DFT results

Calculations on cubic BN (boron nitride) (F4̄3m, cubic) (+3% biaxial strain parallel to (110), zero out-of-plane strain) with GFN1-xTB (tight binding) yield a m_e* of 0.96 m_0.